Computed values

Calculations on Cs4FrHBr4 [No. 87] (+1.5% uniaxial strain along [100]) with mTASK yield a theoretical direct gap Eg,dir of 6.689 eV.
With B1WC, we obtain for AlGa2N2P [No. 44] (+1.5% biaxial strain in the (100) plane, other dimensions held) a theoretical direct gap Eg,dir of 0.998 eV.